First-principles data

At the r2SCAN meta-GGA level, Al on Ga's site next to interstitial N in wurtzite GaN in P63mc (charge +2, C1 symmetry, local vibrational mode: the 7th highest of 8, in a phonon gap) shows a fractional contribution of the defect's aluminum atom to the kinetic energy of the mode of 0.46, a mode kinetic energy fraction on N at 1.84 Å from the defect's Al of 0.11, a normalised kinetic energy distribution (KED) weight of the Ga atom contributing more to the mode out of 2 nearby of 0.06, a squared amplitude of the normalized mass-weighted eigenvector on a nearby Ga atom (smaller value of 2 such atoms) of 0.06, a fractional contribution of the defect's nitrogen atom to the kinetic energy of the mode of 0.04 and a mode kinetic energy fraction on N at 1.85 Å from the defect's Al of 0.04.